Calculated properties

We ran dielectric-dependent range-separated hybrid r2SCAN on Nb substituting for W next to P substituting for S in free-standing single-layer 2H-WS2 (remark: a charge is only barely stable) and found that its most stable charge with Fermi level in mid gap is -1 e, its highest stable charge is 1 e and its lowest stable charge is -2 e.
When freestanding 1T-HfSe2 monolayer with one K adatom is calculated with dielectric-dependent range-separated hybrid r2SCAN, the most stable charge with Fermi level in mid gap is 1 e, the highest stable charge is 1 e and the lowest stable charge is 0.00 e.